DFT results

According to MACE-MPA-0 (machine-learned potential), the cesium silver manganese fluoride Cs2AgMnF6 (Fm-3m) has a volume of 18.2 Å³/atom.

According to HSE06@PBE, the lithium silver fluoride LiAgF2 (R-3m) has a calculated smallest direct gap of 3.899 eV.

At the r2SCAN meta-GGA level, an isolated sheet of lead oxide PbO (uniaxial strain of +2.4% in the sheet plane, transverse to the shortest primitive vector, no Poisson relaxation) shows an ionization energy of 4.99 eV.

At the DFT-LDA level, an isolated sheet of ordered In0.5Ga0.5Te (remark: doubtful) shows an ionization energy of 5.50 eV.

At the GGA-PBE level, Ta2O5 (Pmmn) (-2.25% biaxial strain in the (100) plane, other dimensions held) shows a mean electron mass of 0.40 m_e.

At the GGA-PBE level, zinc-blende GeC (-1% (001) biaxial strain) shows a calculated smallest direct gap of 3.268 eV.

At the GGA-PBEsol level, SnSi7Ge8 (P-4m2) shows a volume of 22.2 Å³/atom.

According to PBE+D3(BJ), cubic SrF2 (Fm-3m) (+1.6% biaxial strain in the (110) plane, other dimensions held) (remark: doubtful) has a hole mass (harmonic mean over directions) of 2.198 m_e.

According to GGA-PBE, the Pt-Ni compound PtNi (P4/nmm) has a volume of 13.4 Å³/atom.

At the GFN1-xTB (tight binding) level, AlB3N4 (Imm2) (at 4.5 GPa) shows a volume of 9.3 Å³/atom.

At the r²SCAN+rVV10 level, AlZr2C MAX phase (P63/mmc) (-3% (0001) biaxial strain) shows a density of states within about 0.2 eV of the Fermi level of 0.351 states/eV per atom.

According to optB88-vdW, Hf2TiS6 (P-3m1) has a calculated smallest direct gap of 0.418 eV.

At the DFT-LDA level, the cesium magnesium fluoride CsMgF3 (Pm-3m) shows a lowest optical phonon at the zone centre (negative if imaginary) of 163.5 cm⁻¹, a mean electronic relative permittivity of 2.547, a long-wavelength refractive index (mean over directions) of 1.596 and a birefringence (extraordinary less ordinary index) of 0.000.

According to MACE-MPA-0 (machine-learned potential), RuGa2 (Fddd) has a bulk modulus of 162 GPa.

According to SCAN, ordered AlTe0.25Se0.25S0.5 (Fmm2) (remark: doubtful: it includes the strain energy of another functional's geometry) has an energy of formation of -0.48 eV/atom.

At the PBE+SOC level, an isolated sheet of BiSbSTe2 (remark: doubtful) shows an electron affinity of 5.42 eV.